Calculated properties

With rev-vdW-DF2, we obtain for the band of the Si-O stretch of OH bonded to Si (mixed with the motion of the slab's own bonds; one mode per cell) at the reacting site before the step O-H* + O-Hf(OMe)3* → (O)2Hf(OMe)2* + MeOH (earlier: Hf(OMe)4 monomer binds at O-H and loses OMe as MeOH) on amorphous SiO2 with 4.1 OH per nm² (1.5 nm² cell) (remark: not checked against measurements; one small patch, and a learned potential made the glass) an IIR per cell (E ⊥ surface) of 20 km/mol.